With DFT (PBEsol), we obtain for the band of the rock of CH3 bonded to Si (the higher in wavenumber of 2 such; 3 modes per cell) at the reacting site after the step O-H* + SiMe2(NMe2)2 → O-SiMe2(NMe2)* + HNMe2 on hydroxylated monoclinic HfO2(-111), with 2.3 terminal OH and 2.3 bridging OH per nm² (1.3 nm² cell) (remark: not checked against measurements; the product may have lower forms; rough, from few k-points) an infrared intensity (per cell, summed over both in-plane directions) of 320 km/mol.

With DFT (PBEsol), we obtain for the band of the Si-N stretch of NH2 bonded to Si (mixed with the motion of the slab's own bonds; one mode per cell) at the reacting site after the step N-H* + SiMe3(NMe2) → N-SiMe2(NMe2)* + CH4 on NH₂/NH-terminated β-Si₃N₄(0001) (6.0 NH₂ nm⁻², 6.0 NH nm⁻²) (supercell cross-section 1.5 nm²) (remark: not checked against measurements; the product may have lower forms) an infrared intensity (per cell, field normal to the surface) of 12 km/mol.

Calculations on the band of the O-H stretch of hydrogen-bonded OH bonded to Hf and Si (one mode per cell) at the reacting site before the step O-HfCl3* + NH3 → O-HfCl2(NH2)* + HCl (earlier: HfCl4 binds at O-H and loses Cl as HCl) on Q³ α-cristobalite SiO₂(101) surface (4.9 SiOH nm⁻²) (supercell cross-section 1.6 nm²) with rev-vdW-DF2 (remark: not checked against measurements) yield an infrared intensity (per cell, field normal to the surface) of 1.0 km/mol.

Calculations on the band of the symmetric Si-H stretch of SiH3 bonded to Ge (2 modes per cell) at the reacting site after the step Si2H6(g) → SiH3* + SiH3* (at neighbouring atoms of two dimers in one row (bare Ge and bare Ge)) on otherwise H-covered Si(001)-2×1 (2.4 nm² cell) with r2SCAN+rVV10 (remark: not checked against measurements; this method's intensities are noisy on Si and Ge, and weak ones by twofold or more; the product may have lower forms) yield an infrared intensity (per cell, field normal to the surface) of 33 km/mol.

With r2SCAN+rVV10, we obtain for the band of the O-H stretch of hydrogen-bonded OH bonded to two Al (7 modes per cell) on hydroxylated α-Al₂O₃(0001) (15.3 bridging OH/nm²) (supercell cross-section 1.4 nm²) (remark: not checked against measurements) an infrared intensity (per cell, field normal to the surface) of 2.4 km/mol.

Calculations on the band of the antisymmetric stretch of H bonded to two Si (one mode per cell) at the reacting site after the step H* + H* → H2(g) (with both atoms from the first of two neighbouring top atoms that aren't dimerised (SiH-H and SiH-H); each site atom also has an outer H) on H-covered Ge(001)-2×1, with its top layer of Si (supercell cross-section 2.6 nm²) with DFT (PBEsol) (remark: not checked against measurements; the product may have lower forms) yield an infrared intensity (per cell, field normal to the surface) of 2.5 km/mol.

Calculations on the band of the umbrella of SiH3 bonded to Si (one mode per cell) at the reacting site after the step SiH2(g) + H* → SiH3* (at a surface Si atom at a step's edge; with very narrow terraces) on H-covered 4H-SiC(000-1) with bilayer steps (2.6 nm² cell) with r2SCAN+rVV10 (remark: not checked against measurements; the product may have lower forms) yield an infrared intensity (per cell, field normal to the surface) of 46 km/mol.

With DFT (PBEsol), we obtain for the band of the N-H stretch of NH bonded to Al and Mo (one mode per cell) at the reacting site after the step N-H* + MoO2Cl2 → N-MoO2Cl* + HCl on NH₂/H-terminated AlN(101̄0) (one NH₂ on each surface Al, one H on each surface N) (supercell cross-section 0.9 nm²) (remark: not checked against measurements; the product may have lower forms; rough, from few k-points) an infrared intensity (per cell, summed over both in-plane directions) of 41 km/mol.

Calculations on the band of the antisymmetric Ga-N stretch of NH bonded to three Ga (mixed with the skeletal bend at NH bonded to three Ga; skeletal bend at Ga bonded to three N and O; 11 modes per cell) on GaN(10-10), with one OH on each top Ga and one H on each top N (1.0 nm² cell) with rev-vdW-DF2 (remark: not checked against measurements; less sure, as it couples to atoms that were held) yield an infrared intensity (per cell, field normal to the surface) of 1.9 km/mol.

With DFT (PBEsol), we obtain for the band of the O-H stretch of hydrogen-bonded OH2 bonded to Zr (3 modes per cell) on hydroxylated m-ZrO₂(1̄11) surface (coverages in nm⁻²: terminal OH 2.3, bridging OH 2.3, H₂O 2.3) (supercell cross-section 1.3 nm²) (remark: not checked against measurements) an infrared intensity (per cell, field normal to the surface) of 23 km/mol.